Na2LuS2 (P-3m1), spin-orbit: if heavy
functional: the Boltzmann equation for a metal (r2SCAN, scaled by Ziman's formula, with PBEsol's spin-orbit correction)
phonon-limited resistivity at 77 K by Ziman's formula in r2SCAN, with any correction for spin-orbit coupling: 4.69 μΩ cm

FeGa2(PO4)3 (Cmcm)
functional: r2SCAN+U
bulk modulus: 119 GPa

LaBi2Al5S12 (I41/acd), gap: HSE06, wavelength: 248, period: 100, width: 30, height: 150
functional: r2SCAN with the gap of HSE06, with independent particles
film's refractive index n at 248 nm: 2.68
film's extinction coefficient k at 248 nm: 1.90

Mg2NbO2F3 (Pnma)
functional: r²SCAN
density: 4.32 g/cm³
energy above competing phases: 83 meV/atom
cohesive energy: 5.55 eV/atom

Ti5Si2P2 (Cmce)
functional: PBEsol
bulk modulus: 159 GPa

SrV2O5 (Pmmn)
functional: Boltzmann equation in the hybrid HSE06
share of the lattice thermal conductivity that is tunnelling between modes at 300 K by the Boltzmann equation in HSE06: 4.18 %
mean width of the phonons, as a share of their frequency, in HSE06 at 300 K: 1.7 %

MgAl2SiF12 (R-3), temperature: 300
functional: r²SCAN
lattice thermal conductivity in its best direction at 300 K by the Boltzmann equation in r2SCAN: 6.57 W/(m K)
mean lattice thermal conductivity with one isotope of each element at 300 K by the Boltzmann equation in r2SCAN: 5.64 W/(m K)
share of the heat-carrying phonons' scattering that is by four-phonon collisions at 300 K by the Boltzmann equation in r2SCAN: 7.5 %
free path beyond which half of the heat is carried at 300 K by the Boltzmann equation in r2SCAN: 14.2 nm
lattice thermal conductivity along a at 300 K by the Boltzmann equation in r2SCAN: 5.16 W/(m K)
lattice thermal conductivity along b at 300 K by the Boltzmann equation in r2SCAN: 5.16 W/(m K)

tetragonal germanium disulphide (I-42d), bands: hse06, direction: fastest, kelvin: 300, field: 100, length: 50
functional: ensemble Monte Carlo (on r2SCAN's valleys corrected by HSE06)
maximum drift velocity of electrons: 0.63 10⁷ cm/s
field at which electrons reach 90% of their maximum velocity: 320 kV/cm
fall of the electrons' velocity between the field of its maximum and twice that field: 13 %
drift velocity of electrons at 100 kV/cm: 0.28 10⁷ cm/s
mean energy of electrons at 100 kV/cm: 0.046 eV
mean velocity of electrons over their first 50 nm at 100 kV/cm: 0.27 10⁷ cm/s

LiAlSe2 (I-42d)
functional: r2SCAN+rVV10
volume: 22.9 Å³ per atom

BaNb2O6 (Amm2)
functional: r²SCAN
electronic permittivity: 5.13
lowest optical vibration at Γ: -99 cm⁻¹
highest vibration at Γ, with the longitudinal shift: 966 cm⁻¹

InSbS3 (Pnma)
functional: r2SCAN+rVV10
shear modulus: 19 GPa
Young's modulus: 49 GPa

NaAlSn5 (P21)
functional: r2SCAN+rVV10
volume: 31.6 Å³ per atom